MACE-MPA-0 (machine-learned potential) gives a (110)-oriented CoAuCuIn surface (F4̄3m, no. 216) (4.3 Å thin film) an E_surf of 0.84 J/m^2.
RPBE gives a (100)-oriented YFeNiSi₂ surface (I4̄m2, no. 119) (3.8 Å thin film) (remark: doubtful: it includes the strain energy of another functional's geometry) an E_surf of 1.96 J/m^2.